DFT results

Task: estimate the r2SCAN meta-GGA result for the (01-11) surface of Co2Al2Ge in P-3m1 (no spin).
Answer: surface energy 1.71 J/m²

Q: What does r²SCAN+rVV10 give for a (21-30)-oriented surface of AlSb₃ in No. 186?
A: The surface energy is 0.26 J/m².